- Zr2TiAu (P4/mmm), -0.8% biaxial strain in the (100) plane: r2SCAN (remark: without LO-TO splitting) highest phonon wavenumber at q = 0 (without LO–TO splitting) 244 cm^-1